{"formula": "Sn2SSe(11-20)", "sg": "#166", "case": "thickness t = 6.2 Å", "xc": "optB86b-vdW", "remark": "doubtful: it includes the strain energy of another functional's geometry", "surface energy γ [J m-2]": 0.7}
{"formula": "SrSbBr(100)", "sg": "#43", "case": "thickness t = 4.9 Å", "xc": "GGA-PBE", "remark": "doubtful: it includes the strain energy of another functional's geometry", "surface energy γ [J m-2]": -0.2}
{"formula": "PdGa2Al2Ge", "sg": "R3m", "case": "(11-20) surface, 6.4 Å film", "xc": "PET-OMat-S (machine-learned potential)", "surface energy γ [J m-2]": 0.7}
{"formula": "IrPtGeSi(010)", "sg": "#11", "case": "thickness t = 7.2 Å", "xc": "revPBE", "remark": "doubtful: it includes the strain energy of another functional's geometry", "surface energy γ [J m-2]": 1.6}
{"formula": "TiNiSi(110)", "sg": "#216", "case": "thickness t = 7.9 Å", "xc": "GGA-PBEsol", "remark": "doubtful: it includes the strain energy of another functional's geometry", "surface energy γ [J m-2]": 2.6}
{"formula": "Li2AgSb", "sg": "Cmcm", "case": "(100) surface, 4.0 Å film", "xc": "GGA-PBE", "surface energy γ [J m-2]": 0.4}
{"formula": "TiTa(010)", "sg": "#65", "case": "thickness t = 9.3 Å", "xc": "EAM (force field)", "surface energy γ [J m-2]": 1.7}
{"formula": "Sr2Pt2Cd(100)", "sg": "#71", "case": "thickness t = 4.5 Å", "xc": "GGA-PBE", "remark": "doubtful: it includes the strain energy of another functional's geometry", "surface energy γ [J m-2]": 0.6}